- barium silver gold antimonide Ba2AgAuSb2 [Pc], uniaxial [100] strain of -0.5%: WC theoretical Eg 0.00 eV